{"compound": "neutral Te atom interacting with a neutral Bi atom in vacuum", "system": "lowest state found, E(AB) − E(A) − E(B)", "method": "scalar-relativistic PBE0", "remark": "not checked against measurements", "interaction energy (0.4 Å apart) [eV]": 9203.3, "interaction energy (0.45 Å apart) [eV]": 6482.0, "interaction energy (0.5 Å apart) [eV]": 4726.8, "interaction energy (0.6 Å apart) [eV]": 2667.4, "interaction energy (0.7 Å apart) [eV]": 1559.6, "interaction energy (0.8 Å apart) [eV]": 956.5}
{"compound": "breakup of the free negative ion YFCl₂⁻ into YCl₂⁻ and F fragments", "method": "ωB97M-V//ωB97X-D3(BJ)", "remark": "not checked against measurements", "dissociation energy at 0 K [eV]": 6.50}
{"compound": "reaction AlF₂(g) + e⁻ → AlF⁺(g) + F(g) + 2e⁻", "method": "ωB97M-V//ωB97X-D3(BJ)", "remark": "not checked against measurements", "thermochemical threshold energy at 0 K [eV]": 14.06}
{"compound": "neutral Mn atom interacting with a neutral Se atom in vacuum", "system": "spin-polarized (unrestricted), lowest state found", "method": "scalar-relativistic r2SCAN", "expectation value of S² (2 Å apart)": 8.85}
{"compound": "clean (110) surface of tungsten", "system": "reaction Ru(cymene)(chd) → RuC16H20* + H* + H* (in which further bonds part too; Ru(cymene)(chd) = (1,3-cyclohexadiene)(p-cymene)ruthenium), supercell area 1.13 nm², p_gas = 10 Pa", "method": "transition-state theory on rev-vdW-DF2//r2SCAN+rVV10", "remark": "this method missed its lab check on sticking probabilities; crowded by its periodic images; from a constrained structure, not a true saddle; other bonds change too; the adsorbed molecule has a nearly broken bond; with estimated vibrations", "log10 of the net rate per site in s⁻¹, ignoring competing reactions (150 °C)": 3.8, "log10 of the net rate per site in s⁻¹, ignoring competing reactions (250 °C)": 4.1, "log10 of the net rate per site in s⁻¹, ignoring competing reactions (350 °C)": 4.1, "log10 of the net rate per site in s⁻¹, ignoring competing reactions (450 °C)": 4.0}
{"compound": "monoclinic ZrO2", "space_group": "P21/c", "system": "interstitial O, charge 0, at a 3-fold site of O, C1 symmetry", "method": "HSE06 at r2SCAN's lattice", "bond length O-O (at the defect) [Å]": 1.446}
{"compound": "gas-phase dissociative electron attachment e⁻ + GeCl3(NMe2) → GeCl2(NMe2) + Cl⁻", "method": "ωB97M-V//ωB97X-D3(BJ)", "remark": "not checked against measurements", "thermochemical threshold energy at 0 K [eV]": 0.20}
{"compound": "O-site F dopant in amorphous InGaZnO (In/Ga/Zn = 1/4/1)", "system": "O site originally coordinated by three Ga atoms at 1.81, 1.93 and 1.94 Å", "method": "HISS", "remark": "a learned potential made the glass; not checked against measurements; one site in one model; the ion has left its site, so it's more like an interstitial near a neutral vacancy", "transition level below conduction band (+1/-1) [eV]": -0.15}
{"compound": "hydroxylated hexagonal La₂O₃(0001) (10.0 OH nm⁻²)", "system": "reaction O-Hf(C5H5)(NMe2)2* + H2O → O-Hf(C5H5)(NMe2)(OH)* + HNMe2 (co-reactant's ligand exchange; following O-H* + HfCp(NMe2)3 → O-Hf(C5H5)(NMe2)2* + HNMe2; the grafted Hf is bonded to one O and one OH of the surface), in-plane supercell area 1.20 nm²", "method": "RPBE//r2SCAN+rVV10", "remark": "r2SCAN+rVV10 missed its lab check on barriers; the barrier may be largely the molecule's release from another site", "activation barrier (from the adsorbed state) [eV]": 0.31, "transition-state energy (relative to the separated reactants) [eV]": -0.01, "reverse barrier (from an intermediate) [eV]": 0.13}
{"compound": "gas-phase DEA reaction NbO₂Br + e⁻ → NbO₂⁻ + Br", "method": "CCSD(T)//ωB97X-D3(BJ)", "remark": "not checked against measurements; some of this molecule's thresholds have a large triples correction", "thermochemical threshold energy at 0 K [eV]": 2.21}
{"compound": "Mo(110) bearing 3.6 terrace Cl per nm²", "system": "etch step *MoCl + *Cl → MoCl2(g) (the Mo is an adatom, and takes Cl from the terrace), 1.12 nm² slab cell", "method": "r2SCAN+rVV10", "remark": "not checked against measurements; a lower path may exist", "activation barrier [eV]": 0.85, "reverse barrier (from the adsorbed products) [eV]": 0.68}
{"compound": "first intermediate in the aqueous cleavage of the Zn-O bond of Zn(OH)(H2O)2-OZn(OH)(H2O)2 (a cluster model of an oxide of In, Ga, Zn or Sn, such as IGZO or ITO) by oxalic acid", "system": "3 further explicit waters, etchant at 1 mol/L, a path on which the metal first binds the new group; at this point: with the bond whole and a new group other than water on the metal", "method": "B3LYP-D4/C-PCM", "Zn-O distance (bond to the leaving group) [Å]": 1.994}
{"compound": "gas-phase reaction TiEt3 → TiEt2 + Et", "method": "a collision-limit estimate on ωB97M(2)//PBE0-D3(BJ)", "remark": "not checked against measurements", "log10 of an upper bound on the high-pressure rate constant in s⁻¹ (200 °C)": -8.9, "log10 of an upper bound on the high-pressure rate constant in s⁻¹ (300 °C)": -4.1, "log10 of an upper bound on the high-pressure rate constant in s⁻¹ (400 °C)": -0.7}
{"compound": "zinc blende Si₀.₅Ge₀.₅", "system": "Si vacancy defect, ordered alloy, total magnetic moment 2 μB for q = 0 and 3 μB for q = -1, metastable configuration for q = 0", "method": "HISS + one-dimensional multiphonon theory with HSE06 coupling", "remark": "the spin is unsure; from an extrapolated curve; other routes probably dominate; such values missed their lab check badly, and real capture can be far faster", "direct multiphonon capture cross-section at 300 K (hole capture at charge -1) [cm²]": 4.5e-18}
{"compound": "Si(100)-(2×1), with one Cl on each dimer atom", "system": "etch step (*Ge)2SiCl2 + Cl(g) → (*Ge)SiCl3 + *Ge• (Cl• breaking the Si-Ge back bond, from the Si side; once the site has reacted with 1 Cl2; Ge in place of two of the site's Si neighbours), 1.18 nm² cell", "method": "rev-vdW-DF2//r2SCAN+rVV10", "remark": "r2SCAN+rVV10 missed its lab check on barriers; includes the strain of a crowded layer; semilocal DFT tends to lower or remove radicals' barriers; the path was followed in a higher electronic state; the saddle may be that of another motion; without the halogen atom's spin-orbit coupling", "transition-state energy (relative to the separated reactants) [eV]": -0.44}
{"compound": "elementary step CHCHCHC* + * → CCHCHC* + H* on Ru(0001)", "method": "r2SCAN+rVV10//rev-vdW-DF2", "remark": "not checked against measurements", "reaction energy (each species adsorbed separately) [eV]": -0.27}
{"compound": "neutral Ne atom interacting with a neutral In atom in vacuum", "system": "lowest state identified, atoms colliding head-on, vs. initial relative kinetic energy", "method": "scalar-relativistic LDA", "remark": "not checked against measurements", "distance of closest approach (at 1 eV) [Å]": 2.001, "distance of closest approach (at 3 eV) [Å]": 1.745, "distance of closest approach (at 10 eV) [Å]": 1.467, "distance of closest approach (at 30 eV) [Å]": 1.227, "distance of closest approach (at 100 eV) [Å]": 0.966, "distance of closest approach (at 300 eV) [Å]": 0.717}
{"compound": "adsorbed iridium cluster of 4 atoms on single-layer WSe₂", "system": "no chemical reaction with the support", "method": "r2SCAN+rVV10", "remark": "this method missed its lab check", "energy of the heaped or upright form less the flat-lying form [eV]": -0.71}
{"compound": "gas-phase dissociative ionization e⁻ + AcOMe → CH3OC(O)CH2 + H⁺ + 2 e⁻", "system": "parent molecule: methyl acetate", "method": "CCSD(T)//ωB97X-D3(BJ)", "thermochemical threshold energy at 0 K [eV]": 17.80}
{"compound": "the gas-phase dissociative electron attachment e⁻ + BCl2(OEt) → BCl2 + OEt⁻", "method": "r2SCAN-D4//ωB97X-D3(BJ)", "remark": "not checked against measurements", "thermochemical threshold energy at 0 K [eV]": 3.93}
{"compound": "orthorhombic (Pca2_1) Hf₀.₅Zr₀.₅O₂(001) ferroelectric capacitor with Ti-terminated TiN(111) electrodes at zero bias", "system": "8-cation-layer single-domain film, chemically ordered alloy, rock-salt TiN electrodes strained to match it, abrupt interfaces, polarization relative to cubic fluorite, O-enriched top interface (1/2 atom added per outermost cation), polarized toward the top electrode", "method": "PBEsol with a finer k-mesh on r2SCAN+rVV10 geometries", "remark": "the same calculation in HSE06 missed its lab check", "electron barrier (interface that the polarization points away from) [eV]": 0.72, "electron barrier (interface that the polarization points toward) [eV]": 0.38, "hole barrier (interface that the polarization points away from) [eV]": 3.32, "hole barrier (interface that the polarization points toward) [eV]": 3.66}
{"compound": "indium monophosphide", "space_group": "No. 216", "system": "60° perfect dislocation, Burgers vector 1/2⟨110⟩, line along ⟨110⟩, glide plane (111), core structure: glide set, with a 5/7 ring and a single period, dipole array with cores 20 Å apart", "method": "r2SCAN", "remark": "not checked against measurements", "smallest bond angle (at the P core) [degrees]": 83, "largest bond angle (at the P core) [degrees]": 136, "lowest change in an atom's Voronoi volume from the bulk (at the P core) [%]": -9.4, "highest change in an atom's Voronoi volume from the bulk (at the P core) [%]": 8.2}
{"compound": "adsorbed Ag4 cluster on fully H-capped 4H-SiC(0001) (one Si–H bond per top-layer Si)", "system": "most stable three-dimensional or standing geometry", "method": "r2SCAN+rVV10", "shortest Ag-Ag distance within the cluster [Å]": 2.60, "shortest distance to a surface H atom [Å]": 1.94, "net Bader charge on the cluster [e]": -0.01, "net Hirshfeld spin moment on the cluster [μB]": 0.0, "adhesion energy against the free cluster frozen in this shape (positive if bound) [eV]": 0.97}
{"compound": "tetragonal (P42/nmc) phase of ZrO₂ doped with Tb on 6.25% of cation sites, with 1.56% of the O sites vacant for charge compensation", "system": "fully relaxed Zr₃₀Tb₂O₆₃ supercell, one special quasi-random structure", "method": "HSE06", "remark": "not checked against measurements", "mean optical permittivity": 4.69}
{"compound": "C at the coincidence interface of Ru(0001) with two sheets of graphene", "system": "substituting on the most open Ru site, one solute atom per 0.82 nm², matched at 13:16 surface cells, rotated by 13.9°, graphene strained by -1% and -1%", "method": "r2SCAN+rVV10", "remark": "not checked against measurements; an idealized interface, with no sites tried inside the graphene; the solute relaxes over 1 Å off that site", "segregation energy from an interstitial site in bulk Ru (negative if bound) [eV]": 0.05}
{"compound": "gas-phase transition state leading from HfCl₄ + Si(OH)(OSiH₃)₃ to Hf(OH)Cl₃ + SiCl(OSiH₃)₃", "system": "singlet path; second reactant: a molecular model of a lone silanol; surface modeled: silica", "method": "ωB97X-D3(BJ)", "remark": "another of the model's groups binds in the highest saddle, which may lie too low", "Hf-Cl distance (breaking bond) [Å]": 2.82, "Hf-Cl Mayer bond order (breaking bond)": 0.32, "Si-O distance (breaking bond) [Å]": 1.83, "Si-O Mayer bond order (breaking bond)": 0.82, "Hf-O distance (forming bond) [Å]": 2.11, "Hf-O Mayer bond order (forming bond)": 0.55}
{"compound": "amorphous mixed oxide of indium, gallium and zinc in the atomic proportions 4:1:1", "system": "O atom (bonded to 4 In at 2.05 to 2.46 Å), non-defective cell, melt-quench realization 2", "method": "r2SCAN with semicore states", "remark": "such values missed their lab check; a learned potential made the glass", "quadrupole coupling C_Q of ¹⁷O [MHz]": -2.62}
{"compound": "gas-phase reaction SnBr4 + H2S → SnBr3(SH) + HBr", "method": "transition-state theory on ωB97M(2)//PBE0-D3(BJ)", "remark": "not checked against measurements; the barrier from the reactants' complex may be much higher", "log10 of the rate per molecule in s⁻¹ under 100 Pa of the co-reactant (200 °C)": -7.5, "log10 of the rate per molecule in s⁻¹ under 100 Pa of the co-reactant (300 °C)": -5.6, "log10 of the rate per molecule in s⁻¹ under 100 Pa of the co-reactant (400 °C)": -4.2}
{"compound": "tantalum(IV) carbide", "space_group": "No. 225", "system": "H hopping between interstitial positions", "method": "r2SCAN", "remark": "not checked against measurements", "migration barrier for diffusion in three dimensions (without zero-point energy) [eV]": 0.45, "migration barrier for diffusion in three dimensions (with zero-point energy) [eV]": 0.32}
{"compound": "low-density amorphous structure of InGaZnO₄ at 4.75 grams per cubic centimetre", "system": "O atom (bonded to 3 In and 1 Ga; 2.99 Å from the defect) at interstitial H (charge +1; as a hydroxyl; nearest metals Zn at 2.5 Å, In at 2.6 Å, Zn at 2.6 Å, In at 2.8 Å and In at 3.0 Å)", "method": "r2SCAN", "remark": "not checked against measurements; a learned potential made the glass; without the cell's charged background, about 0.2 eV higher per unit of positive charge; with the core hole its sign may differ", "initial-state O 1s binding-energy shift (relative to its element's mean in the defect-free film) [eV]": -0.17, "initial-state O 1s binding-energy shift (relative to the same atom without the defect) [eV]": 0.13}
{"compound": "In-substituted wurtzite Al₀.₆₇Sc₀.₃₃N (12.5% cation-site substitution)", "system": "no applied stress, one SQS realization with cell contents Al₂₆Sc₁₆In₆N₄₈, uniformly poled (one domain)", "method": "LDA", "remark": "not checked against measurements", "piezoelectric constant e33 [C/m²]": 2.56, "piezoelectric constant e31 [C/m²]": -0.76, "piezoelectric constant e15 [C/m²]": -0.29, "piezoelectric constant e31,f of a clamped film [C/m²]": -2.53}
{"compound": "O-site F dopant in amorphous InGaZnO (In/Ga/Zn = 2/1/3)", "system": "at an O site originally bonded to In at 2.05 Å, Zn at 2.16 Å, In at 2.28 Å, In at 2.29 Å, Fermi level at the conduction band minimum, against ½F2 and ½O2", "method": "DD-PBE0", "remark": "a learned potential made the glass; not checked against measurements; one site in one model; the ion has left its site, so it's more like an interstitial near a neutral vacancy", "formation energy (charge -1) [eV]": 0.94}